DFT results

1. Ca2Nb2O7 (space group Pna21): r2SCAN incompressibility 129 GPa
2. TaV3P4O20 (space group P2/c), temperature: 300: Boltzmann equation in PET-MAD, on a structure that the potential relaxed and DFT didn't relative weight of the four-phonon channel in the scattering of phonons that carry heat, from MLIP-based Boltzmann transport at room temperature 4.8 %, phonon mean free path at which the normalized cumulative κ$_L$ reaches 0.5 (BTE with an MLFF, T = 300 K) 50.7 nm, κ$_{ph}$(300 K) along a from Boltzmann transport with a machine-learned force field 7.89 W/(m K), MLIP-based phonon thermal conductivity in the b direction at room temperature from Boltzmann transport theory 2.88 W/(m K), MLIP-based BTE lattice thermal conductivity along c at room temperature 7.69 W/(m K)